Simulation summary

| Compound | System | Functional | Remark | Segregation energy from its most stable site in bulk Rh (negative if bound) (most stable site) [eV] |
|---|---|---|---|---|
| P at the Σ11 (113)[1-10] symmetric tilt grain boundary in fcc Rh | 1.19 solute atoms per nm² | DFT (PBEsol) | the same calculation in r2SCAN missed its lab check | -0.61 |